compound; space group; system; functional; remark; magnetic moment [μB/atom]
UPd5Al2; I4/mmm; +2.25% biaxial strain in the (110) plane; r2SCAN-L; -; 0.31
orthorhombic Mg2MnSe3; Imm2; magnetic configuration: parallel; HSE; -; 0.83
UTl3; Pm-3m; -; GGA-PBEsol; -; 0.00
orthorhombic CoF2MnO2; Cmmm; -; HSE; not the ground state; 1.00